Computed values

DFT (r2SCAN) predicts that LaB2C (Pbam) has a lanthanum 5d density of states at the Fermi energy per eV per lanthanum atom of 0.40, a lanthanum 4f density of states at the Fermi energy per eV per lanthanum atom of 0.071, a boron 2p density of states at the Fermi energy per eV per boron atom of 0.099 and a carbon 2p density of states at the Fermi energy per eV per carbon atom of 0.083. DFT (r2SCAN) gives Li6AuCd5 (Immm, orthorhombic) a gold 5d density of states at the Fermi energy per eV per gold atom of 0.042 and a cadmium 4d density of states at the Fermi energy per eV per cadmium atom of 0.004. DFT (r2SCAN) gives Y3MgIn (Cmcm, orthorhombic) an yttrium 4d density of states at the Fermi energy per eV per yttrium atom of 0.81, an indium 5s density of states at the Fermi energy per eV per indium atom of 0.008 and an indium 5p density of states at the Fermi energy per eV per indium atom of 0.11. DFT (r2SCAN) predicts that RhCu8 (I4/mmm, tetragonal) has a rhodium 4d density of states at the Fermi energy per eV per rhodium atom of 0.80 and a copper 3d density of states at the Fermi energy per eV per copper atom of 0.14. DFT (r2SCAN) predicts that Ba3MgAu3 (C2/m, monoclinic) has a barium 5d density of states at the Fermi energy per eV per barium atom of 0.92 and a gold 5d density of states at the Fermi energy per eV per gold atom of 0.040. DFT (r2SCAN) predicts that PrNiGa (Pnma, orthorhombic) has a praseodymium 5d density of states at the Fermi energy per eV per praseodymium atom of 0.67, a nickel 3d density of states at the Fermi energy per eV per nickel atom of 0.57, a gallium 4s density of states at the Fermi energy per eV per gallium atom of 0.024 and a gallium 4p density of states at the Fermi energy per eV per gallium atom of 0.52. DFT (r2SCAN) predicts that Na3Ce2CrS6 (C2/m) has a cerium 5d density of states at the Fermi energy per eV per cerium atom of 0.040, a cerium 4f density of states at the Fermi energy per eV per cerium atom of 1.56, a chromium 3d density of states at the Fermi energy per eV per chromium atom of 0.58 and a sulfur 3p density of states at the Fermi energy per eV per sulfur atom of 0.053. DFT (r2SCAN) predicts that Zn3In2Ga4 (Fmmm, orthorhombic) has a zinc 3d density of states at the Fermi energy per eV per zinc atom of 0.009, an indium 5s density of states at the Fermi energy per eV per indium atom of 0.12, an indium 5p density of states at the Fermi energy per eV per indium atom of 0.28, a gallium 4s density of states at the Fermi energy per eV per gallium atom of 0.10 and a gallium 4p density of states at the Fermi energy per eV per gallium atom of 0.31. DFT (r2SCAN) predicts that CaLa2Au (Cmcm, orthorhombic) has a calcium 3d density of states at the Fermi energy per eV per calcium atom of 0.56, a lanthanum 5d density of states at the Fermi energy per eV per lanthanum atom of 1.13, a lanthanum 4f density of states at the Fermi energy per eV per lanthanum atom of 0.11 and a gold 5d density of states at the Fermi energy per eV per gold atom of 0.071. DFT (r2SCAN) predicts that Hf4Al3C6 (P63/mmc, hexagonal) has a hafnium 5d density of states at the Fermi energy per eV per hafnium atom of 0.14, an aluminum 3p density of states at the Fermi energy per eV per aluminum atom of 0.004 and a carbon 2p density of states at the Fermi energy per eV per carbon atom of 0.037. DFT (r2SCAN) predicts that Y3IrGa3Si2 (P-62m, hexagonal) has an yttrium 4d density of states at the Fermi energy per eV per yttrium atom of 0.37, an iridium 5d density of states at the Fermi energy per eV per iridium atom of 0.16, a gallium 4s density of states at the Fermi energy per eV per gallium atom of 0.011, a gallium 4p density of states at the Fermi energy per eV per gallium atom of 0.12 and a silicon 3p density of states at the Fermi energy per eV per silicon atom of 0.075. DFT (r2SCAN) gives LiNi2Si (Fm-3m, cubic) a nickel 3d density of states at the Fermi energy per eV per nickel atom of 0.72 and a silicon 3p density of states at the Fermi energy per eV per silicon atom of 0.44. r2SCAN+rVV10 predicts that Y4SbTeSe2 (P2/m, monoclinic) has an yttrium 4d density of states at the Fermi energy per eV per yttrium atom of 0.67, an antimony 5s density of states at the Fermi energy per eV per antimony atom of 0.005, an antimony 5p density of states at the Fermi energy per eV per antimony atom of 0.11, a tellurium 5s density of states at the Fermi energy per eV per tellurium atom of 0.004, a tellurium 5p density of states at the Fermi energy per eV per tellurium atom of 0.082 and a selenium 4p density of states at the Fermi energy per eV per selenium atom of 0.050. DFT (r2SCAN) predicts that ZrNbCr4 (F-43m, cubic) has a zirconium 4d density of states at the Fermi energy per eV per zirconium atom of 0.27, a niobium 4d density of states at the Fermi energy per eV per niobium atom of 0.32 and a chromium 3d density of states at the Fermi energy per eV per chromium atom of 0.59. DFT (r2SCAN) predicts that Gd6Co2Ga (Immm, orthorhombic) has a gadolinium 5d density of states at the Fermi energy per eV per gadolinium atom of 0.51, a gadolinium 4f density of states at the Fermi energy per eV per gadolinium atom of 0.020, a cobalt 3d density of states at the Fermi energy per eV per cobalt atom of 0.33, a gallium 4s density of states at the Fermi energy per eV per gallium atom of 0.018 and a gallium 4p density of states at the Fermi energy per eV per gallium atom of 0.39. DFT (r2SCAN) predicts that CaAgGe (Pnma, orthorhombic) has a calcium 3d density of states at the Fermi energy per eV per calcium atom of 0.23, a silver 4d density of states at the Fermi energy per eV per silver atom of 0.064, a germanium 4s density of states at the Fermi energy per eV per germanium atom of 0.020 and a germanium 4p density of states at the Fermi energy per eV per germanium atom of 0.46. DFT (r2SCAN) predicts that Y2TaRuSi2 (P-4m2, tetragonal) has an yttrium 4d density of states at the Fermi energy per eV per yttrium atom of 0.53, a tantalum 5d density of states at the Fermi energy per eV per tantalum atom of 0.74, a ruthenium 4d density of states at the Fermi energy per eV per ruthenium atom of 0.78 and a silicon 3p density of states at the Fermi energy per eV per silicon atom of 0.20. r2SCAN+rVV10 predicts that Au2BiSb (R-3m) has a gold 5d density of states at the Fermi energy per eV per gold atom of 0.11, a bismuth 6s density of states at the Fermi energy per eV per bismuth atom of 0.017, a bismuth 6p density of states at the Fermi energy per eV per bismuth atom of 0.62, an antimony 5s density of states at the Fermi energy per eV per antimony atom of 0.035 and an antimony 5p density of states at the Fermi energy per eV per antimony atom of 0.61. DFT (r2SCAN) gives La2VPt3Ge4 (P-4m2, tetragonal) a lanthanum 5d density of states at the Fermi energy per eV per lanthanum atom of 0.33, a lanthanum 4f density of states at the Fermi energy per eV per lanthanum atom of 0.050, a vanadium 3d density of states at the Fermi energy per eV per vanadium atom of 0.56, a platinum 5d density of states at the Fermi energy per eV per platinum atom of 0.14, a germanium 4s density of states at the Fermi energy per eV per germanium atom of 0.035 and a germanium 4p density of states at the Fermi energy per eV per germanium atom of 0.18. DFT (r2SCAN) gives La2CoAu (Amm2, orthorhombic) a lanthanum 5d density of states at the Fermi energy per eV per lanthanum atom of 0.72, a lanthanum 4f density of states at the Fermi energy per eV per lanthanum atom of 0.065, a cobalt 3d density of states at the Fermi energy per eV per cobalt atom of 0.36 and a gold 5d density of states at the Fermi energy per eV per gold atom of 0.037. r2SCAN+rVV10 gives SrLa4As5 (Immm, orthorhombic) a strontium 4d density of states at the Fermi energy per eV per strontium atom of 0.22, a lanthanum 5d density of states at the Fermi energy per eV per lanthanum atom of 0.17, a lanthanum 4f density of states at the Fermi energy per eV per lanthanum atom of 0.13, an arsenic 4s density of states at the Fermi energy per eV per arsenic atom of 0.002 and an arsenic 4p density of states at the Fermi energy per eV per arsenic atom of 0.92. DFT (r2SCAN) predicts that Ti2FeIrSb2 (R3m) has a titanium 3d density of states at the Fermi energy per eV per titanium atom of 0.46, an iron 3d density of states at the Fermi energy per eV per iron atom of 0.93, an iridium 5d density of states at the Fermi energy per eV per iridium atom of 0.12, an antimony 5s density of states at the Fermi energy per eV per antimony atom of 0.004 and an antimony 5p density of states at the Fermi energy per eV per antimony atom of 0.087. DFT (r2SCAN) predicts that LaY2Pt9 (R-3m, rhombohedral) has a lanthanum 5d density of states at the Fermi energy per eV per lanthanum atom of 0.52, a lanthanum 4f density of states at the Fermi energy per eV per lanthanum atom of 0.088, an yttrium 4d density of states at the Fermi energy per eV per yttrium atom of 0.51 and a platinum 5d density of states at the Fermi energy per eV per platinum atom of 0.60. DFT (r2SCAN) gives ScMg14Zn (P4/mmm) a scandium 3d density of states at the Fermi energy per eV per scandium atom of 1.29 and a zinc 3d density of states at the Fermi energy per eV per zinc atom of 0.004.